DFT results

When gaseous MoF3⁻ (quintet, anion of: molybdenum trifluoride) is calculated with B2GP-PLYP-D3(BJ)//ωB97X-D3(BJ) (remark: the singlet is spin-contaminated, so the true gap may differ much; a ground state's spin is unsure), the relative electronic energy of the singlet (quintet = 0) is 0.55 eV.
When gaseous Ru(NMe2)⁺ (quintet, cation of: (dimethylamido)ruthenium) is calculated with ωB97M-V//ωB97X-D3(BJ) (remark: the singlet is spin-contaminated, so the true gap may differ much; a ground state's spin is unsure), the relative electronic energy of the singlet (quintet = 0) is 0.03 eV.
We ran r²SCAN-D4//ωB97X-D3(BJ) on gaseous TaI (name: tantalum monoiodide) (remark: the singlet is spin-contaminated, so the true gap may differ much; a ground state's spin is unsure) and found that its relative electronic energy of the singlet (quintet = 0) is 0.35 eV.
We ran PBE0-D3(BJ)//ωB97X-D3(BJ) on gaseous MoH(CO)⁻ (quintet, anion of: carbonylhydridomolybdenum) (remark: the singlet is spin-contaminated, so the true gap may differ much; a ground state's spin is unsure) and found that its relative electronic energy of the singlet (quintet = 0) is 0.51 eV.
We ran B2GP-PLYP-D3(BJ)//ωB97X-D3(BJ) on gaseous WCl2 (name: tungsten dichloride) (remark: the singlet is spin-contaminated, so the true gap may differ much; a ground state's spin is unsure) and found that its relative electronic energy of the singlet (quintet = 0) is 0.42 eV.
When gaseous MoMe3⁻ (quintet, anion of: trimethylmolybdenum) is calculated with B2GP-PLYP-D3(BJ)//ωB97X-D3(BJ) (remark: the singlet is spin-contaminated, so the true gap may differ much; a ground state's spin is unsure), the relative electronic energy of the singlet (quintet = 0) is 0.45 eV.
We ran ωB97M-V//ωB97X-D3(BJ) on gaseous IrF2⁺ (quintet, cation of: iridium difluoride) (remark: the singlet is spin-contaminated, so the true gap may differ much) and found that its relative electronic energy of the singlet (quintet = 0) is 0.49 eV.
We ran B2GP-PLYP-D3(BJ)//ωB97X-D3(BJ) on gaseous IrBr2⁺ (quintet, cation of: iridium dibromide) (remark: the singlet is spin-contaminated, so the true gap may differ much; a ground state's spin is unsure) and found that its relative electronic energy of the singlet (quintet = 0) is 0.21 eV.